We ran PBEsol on WSiGe (space group P3_212, no. 153) (+1.5% uniaxial strain parallel to [0001]) and found that its minimum optical phonon frequency ω_min at the Γ point (imaginary modes negative) is 127.4 cm^-1.

When Sb3AsSe3 (space group R3m) (+1.2% uniaxial strain along [1-100]) is calculated with LDA, the theoretical minimum direct band gap is 1.134 eV.

When ZrGe2SiTe8 (space group C2/m, no. 12) is calculated with r2SCAN (remark: doubtful: it includes the strain energy of another functional's geometry), the heat of formation is -0.1 eV per atom.

We ran PBE on a two-dimensional crystal of Cd2AsBr (uniaxial ΔL/L0 = +0.8% along the in-plane direction orthogonal to a shortest lattice vector) and found that its E_vac − EF is 4.6 eV.

We ran PBE on HfAl2SrO6 (space group P4/mmm, no. 123) (under an applied pressure of 6 GPa) and found that its cell volume per atom is 10 A^3/atom.

When SnZnO2 (space group Pm) (at 4 GPa) is calculated with LDA, the cell volume per atom is 13 A^3/atom.

When Ga2Pt2Y (space group I4/mmm, no. 139) is calculated with PET-OMat-S (machine-learned potential), the cell volume per atom is 18 A^3/atom.

When SnNbTe4 (space group P-6m2) is calculated with rev-vdW-DF2, the ρ is 6.886 g/cm³, the average nearest-neighbor distance is 2.952 Å, the a-axis lattice constant is 3.687 Å, the cell parameter along the c axis is 14.79 Å and the mean distance between the niobium site and the 6 closest atoms is 2.811 Å.

When Si7C (space group P-43m, no. 215) is calculated with GFN1-xTB (tight binding), the DOS near EF (about ±0.2 eV) is 0.141 states/eV per atom.

When Na2BaNBr (space group P4/mmm) is calculated with PBEsol (remark: without LO-TO splitting), the maximum zone-center phonon frequency (no LO-TO splitting) is 343 cm^-1.

We ran PBE on 4H-SiC (space group P63mc) (+1.2% biaxial strain in the (0001) plane) and found that its strain energy is 5.255 meV/atom and its direction-averaged in-plane stress σip (positive for tension) is 6.616 GPa.

When ordered In0.5Al0.25Ga0.25N (space group Cm, no. 8) ((100) in-plane biaxial strain of +1%) is calculated with MS2, the electron effective mass is 0.11 mₑ.

We ran PET-MAD-S 1.6 (machine-learned potential) on H2ZrTeO6 (space group R-3) (at 4 GPa) and found that its cell volume per atom is 9 A^3/atom.

We ran LDA on ordered In0.5Al0.5P (space group P-4m2, no. 115) (+0.8% uniaxial strain parallel to [001]) and found that its strain energy is 0.309 meV/atom and its uniaxial stress (+ tensile, − compressive) is 0.563 GPa.

When K2NaCl3 (space group P-3m1) (+0.75% biaxial strain in the (0001) plane) is calculated with PBE, the cell volume per atom is 29 A^3/atom.

When Cs2ZrBr3I3 (space group R3m) is calculated with PBEsol, the mh* (harmonic average over directions) is 0.682 mₑ.

As measured, unstrained CoAl2O4 (Fd-3m) has a density of 4.37 g/cm³ (293 K). We ran PBEsol on cobalt blue (CoAl2O4) ((001) in-plane biaxial strain of +1.2%) and found that its ρ is 4.403 g/cm³, its average nearest-neighbor distance is 1.914 Å, its shortest O–neighbor distance in the first coordination shell is 1.908 Å, its longest O bond length in the first coordination shell is 1.952 Å and its (001) out-of-plane strain is -1.356 %.

When InSc2YAs4 (space group I4/mmm, no. 139) is calculated with PBEsol (remark: without LO-TO splitting), the maximum zone-center phonon frequency (no LO-TO splitting) is 237 cm^-1.

We ran GW (G₀W₀@PBE) on AgLiS (space group F-43m, no. 216) and found that its theoretical band-gap energy is 1.1 eV.

We ran PBEsol on BiMn2SrO6 (space group I4mm, no. 107) (-2.4% uniaxial strain parallel to [100]) and found that its cell volume per atom is 11 A^3/atom.

We ran r2SCAN on bcc thorium and found that its DOS near EF (about ±0.2 eV) is 1.447 states/eV per atom, its average vF is 5.284 10⁵ m/s and its total energy with respect to the face-centered cubic phase is 156.2 meV/atom.

When B2AsSb (space group R3m, no. 160) (-1% uniaxial strain parallel to [0001]) is calculated with PBEsol, the theoretical band-gap energy is 0.6 eV.

When GeSb2S4 (space group I-4m2, no. 119) is calculated with SevenNet-0 (machine-learned potential), the cell volume per atom is 24 A^3/atom.

We ran PBE on a two-dimensional crystal of tantalum disulfide (+0.8% equibiaxial in-plane strain) and found that its minimum optical phonon frequency ω_min at the Γ point (imaginary modes negative) is 214.9 cm^-1.